First-principles data

Calculations on Sc$_3$Ru$_2$Cu (110) in P4/mmm, No. 123 (4.5 Å film) with r²SCAN+rVV10 yield a surface energy of 2.0 J/m2.
With MACE-MPA-0 (machine-learned potential), we obtain for the (100) surface of HfZrGa2 in I-4m2 (9.6 Å film) a surface energy of 1.8 J/m2.